Calculated properties

[harmonic transition-state theory on r2SCAN+rVV10//rev-vdW-DF2] Hf(NH2)I4* → Hf(NH)I4* + H* on Hf/N-terminated HfN(100) (remark: the same calculation in rev-vdW-DF2 missed its lab check on barriers; the program warned about an electronic state): log10 of the forward rate constant in s⁻¹ at 200 °C = 0.0, log10 of the forward rate constant in s⁻¹ at 300 °C = 2.3, log10 of the forward rate constant in s⁻¹ at 400 °C = 3.8, 300 °C reverse rate constant per site at unit coverages, log10(k/s⁻¹) = -3.7
[PBEsol on r2SCAN+rVV10 geometries] freestanding (011)-oriented monoclinic HfO2 (P21/c) thin film with a thickness of 8 cation layers, 3 H2O(ads) per side per cell, cell area 37 Å² (remark: the same calculation in r2SCAN+rVV10 missed its lab check): γ_surf (mean of both faces, relative to the crystal and free H2O at 0 K) = -0.26 J m⁻², binding energy per adsorbed H2O relative to the pristine film (negative for favorable binding) = -1.471 eV